GaP, Ti_{Ga} defect, charge 0, spin 1/2, about D2 symmetry, nucleus: P with 4 Ga at 2.36 Å, 5.96 Å from the atom with the most spin, mean of 4 alike / HSE06 hybrid DFT (remark: the isotropic part lacks core polarization) / smallest-magnitude principal value of the ³¹P hyperfine tensor -1.65 MHz / intermediate-magnitude principal value of the ³¹P hyperfine tensor -1.68 MHz / largest-magnitude principal value of the ³¹P hyperfine tensor -3.11 MHz